DFT results

Si2CGe in I-42d, (1 1 0) slab, 8.8 Å thick layer
functional: PBEsol
theoretical energy band gap: 0.00 eV

ordered Ga0.2Al0.8P in I-4m2, (1 0 0) slab, 7.8 Å thick layer
functional: r2SCAN
IP: 5.96 eV

manganese nickel oxide (Mn2NiO3) in P-3m1, (10-10) slab, 5.3 Å thick layer
functional: PBEsol
theoretical energy band gap: 0.00 eV

CaLi2, (10-10) film, about 11 Å thick, with Y for the outermost Ca
functional: PBEsol
average distance from each atom to its closest neighbor: 3.125 angstrom
vertical height h between the lowest and highest atoms: 8.739 angstrom
minimum distance d_min from a substitution site to any atom in the rest of the slab: 3.230 angstrom

ScIr3, (111) film, about 9 Å thick, with La for the outermost Sc
functional: PBEsol
average distance from each atom to its closest neighbor: 2.706 angstrom
vertical height h between the lowest and highest atoms: 8.265 angstrom
minimum distance d_min from a substitution site to any atom in the rest of the slab: 2.888 angstrom

layered α-LiAlO2, (11-20) slab, 7.1 Å thick layer
functional: revPBE
IP: 5.54 eV

tantalum molybdenum sulfide (TaMo3S8) in Pmm2, P_S defect (site 1 of 4), 1 of 16 replaced
functional: rev-vdW-DF2
electronic DOS in a window of about ±0.4 eV centered on the Fermi energy: 0.300 states/eV per atom

SnGeBi4Te8 in C2/m
functional: rev-vdW-DF2
electron effective mass m*: 0.12 m0

TiWSi4 in F222, (110) surface, 8.2 Å film
functional: PBE
surface formation energy: 2.32 J m⁻²

lithium-intercalated graphite (LiC6), (10-10) slab, 7.5 Å thick layer
functional: PBEsol
vacuum work function: 5.58 eV

SnGeS2Se2 in P2/m, isolated sheet, 2-layer-thick film
functional: PBEsol+D3(BJ)
electron affinity (EA): 5.59 eV

CrGeTe2 in P-3m1, (10-10) slab, 3.6 Å thick layer
functional: PBE
vacuum work function: 4.78 eV

ordered AlP0.5As0.5 in R3m, (11-20) slab, 7.9 Å thick layer
functional: HSE06
theoretical E_g (direct): 2.283 eV

intermetallic Ni3Sn2Bi2 in C2/m, (0 0 1) slab, 5.2 Å thick layer
functional: PBEsol
vacuum work function: 4.20 eV

lanthanum carbide (LaC2), (110)-cut slab, ca. 14 Å thick
functional: r2SCAN
electronic DOS in a window of about ±0.2 eV centered on the Fermi energy: 0.310 states/eV per atom

LiCuClBr in P3m1, (11-20) surface, 11.6 Å film
functional: HSE06
IP: 6.59 eV